DFT results

Within r2SCAN, the (111) face of BN (space group F4̄3m, #216) (18.8 Å thick slab, stepped cut, 5.11 × 5.11 Å surface cell, γ = 60°, B atom 0.14 Å below the topmost atom on one of the two faces) (remark: may depend on the slab's thickness; the slab has begun to turn into another phase) is found to have a Bader effective charge Q of 2.27 e and a d_min(B-N) of 1.485 Å. Within PBEsol on HSE06 geometries, substitutional Cu on the Ge site (CuGe) in rutile GeO₂ (space group P4₂/mnm, #136) (charge -2, spin 1/2, about C2h symmetry, nucleus: O with 3 Ge at 1.87 to 1.90 Å, 4.44 Å from the atom with the most spin, mean of 4 alike) is found to have an a_iso(¹⁷O) of 0.04 MHz, an axial component of the ¹⁷O hyperfine tensor, (A∥ − A_iso)/2 of -1.04 MHz, an electric quadrupole interaction constant eQV_zz/h of O-17 of 7.93 MHz and a spin-up minus spin-down electron count in the atom's Voronoi cell of 0.005 electrons.